Simulation summary

| Formula | Space group | Theory | Remark | Calculated band gap [eV] |
|---|---|---|---|---|
| Ba3W2O9 | R-3m, rhombohedral | M06-SX | - | 4.74 |
| MgAg2GeSe4 | I-42m, tetragonal | SCAN | - | 0.43 |
| HgMnPd | P4/nmm, tetragonal | PBEsol+SOC | not the ground state | 0.00 |
| Zr2RuVN4 | P3m1, trigonal | HSE06 hybrid DFT | - | 0.00 |